Relaxed structures from a DFT study of the aqueous cleavage of the Ga-O bond of Ga(OH)F(H2O)-OGa(OH)2(H2O) (a cluster model of Ga2O3) by HCl; 3 further explicit waters, its parts already together

They can include metastable forms and fragments. Learned potentials proposed many of the starting structures.

An intermediate (1 Cl, 1 F, 2 Ga, 14 H and 9 O atoms, singlet), relaxed in B3LYP-D4 in a continuum of water:
27
pbc="F F F"
O 0.794 1.119 2.768
Ga 1.286 0.378 1.146
O 2.745 1.064 0.242
O 1.335 -1.475 1.277
O -0.115 0.689 -0.098
Ga -1.389 -0.419 -1.128
O -2.386 -0.767 0.625
O -0.272 -2.071 -0.641
F -2.563 -1.551 -2.025
Cl -2.542 1.54 -1.696
O -1.902 0.864 2.632
O 2.356 0.257 -2.307
O -0.169 -0.302 -2.785
H -2.224 0.511 3.475
H 3.593 0.824 0.645
H 1.018 -1.795 2.135
H -2.207 -0.131 1.39
H -3.349 -0.84 0.533
H 2.552 0.582 -1.386
H 0.382 -1.933 0.129
H -0.499 0.322 -3.452
H 1.081 2.04 2.856
H -0.347 1.624 -0.208
H 2.713 0.933 -2.903
H 0.242 -2.418 -1.386
H -0.922 0.991 2.753
H 0.788 -0.039 -2.591

The products' complex (1 Cl, 1 F, 2 Ga, 14 H and 9 O atoms, singlet), relaxed in B3LYP-D4 in a continuum of water:
27
pbc="F F F"
O -0.08 -1.233 1.704
Ga -1.614 -1.556 0.666
O -2.707 -2.742 1.553
O 2.76 0.68 -2.287
O -0.903 -2.125 -0.973
Ga 1.178 1.303 -1.017
O 1.735 -0.328 0.082
O 0.092 -0.042 -2.076
F 0.657 2.562 -2.29
Cl 2.675 2.64 0.124
O -2.361 0.11 0.265
O 0.186 1.225 2.775
O -0.341 1.737 0.201
H 0.221 -2.013 2.192
H 3.238 1.415 -2.707
H 2.423 0.135 -3.019
H 2.54 -0.151 0.594
H 1.049 -0.696 0.739
H -1.573 -2.508 -1.559
H -0.624 0.393 -2.564
H -0.306 -0.886 -1.641
H -2.959 0.425 0.96
H -1.156 1.131 0.141
H -3.529 -2.904 1.067
H -0.549 1.46 3.361
H 0.044 0.271 2.541
H -0.095 1.696 1.168

The reactants' complex (1 Cl, 1 F, 2 Ga, 14 H and 9 O atoms, singlet), relaxed in B3LYP-D4 in a continuum of water:
27
pbc="F F F"
O 0.652 2.338 2.528
Ga 0.471 0.78 1.603
O 1.653 0.812 0.074
O 0.754 -0.77 2.533
O -1.26 0.652 0.804
Ga -2.03 -0.703 -0.277
O -1.662 -2.401 0.496
O -1.289 -0.752 -1.95
F -3.822 -0.531 -0.159
Cl -1.993 2.524 -1.436
O 1.094 2.91 -1.342
O 1.293 -1.288 -1.45
O 0.754 -2.773 0.796
H 0.598 3.11 1.943
H 1.494 1.626 -0.514
H 1.464 -0.683 3.187
H -0.609 -2.624 0.64
H -2.134 -2.593 1.325
H 0.364 -1.126 -1.776
H -1.337 0.146 -2.323
H 0.901 -2.076 1.497
H 0.112 2.843 -1.453
H -1.457 1.482 0.285
H 1.58 0.003 -0.527
H 1.851 -1.439 -2.227
H 1.454 2.902 -2.243
H 1.101 -2.367 -0.034

The reactants' complex (1 Cl, 1 F, 2 Ga, 14 H and 9 O atoms, singlet), relaxed in B3LYP-D4 in a continuum of water:
27
pbc="F F F"
O -1.462 1.607 -2.105
Ga 0.081 0.568 -2.201
O -0.417 -1.163 -2.685
O 1.472 1.372 -3.072
O 0.454 0.261 -0.347
Ga -0.819 -0.484 0.936
O -0.255 0.919 2.274
O -1.315 -1.952 -0.396
F -2.037 -1.186 2.141
Cl 3.278 -0.837 0.44
O 2.308 1.424 2.382
O -2.231 0.784 0.215
O 0.639 -1.738 1.686
H -1.285 2.559 -2.151
H -0.989 -1.198 -3.466
H 2.174 0.737 -3.277
H 0.734 1.13 2.317
H -0.539 0.715 3.18
H -2.026 1.181 -0.704
H -1.041 -1.734 -1.354
H 1.556 -1.56 1.333
H 2.729 0.767 1.777
H 1.387 -0.014 -0.181
H -2.262 -2.164 -0.409
H -3.117 0.389 0.164
H 2.523 2.291 2.001
H 0.459 -2.675 1.5
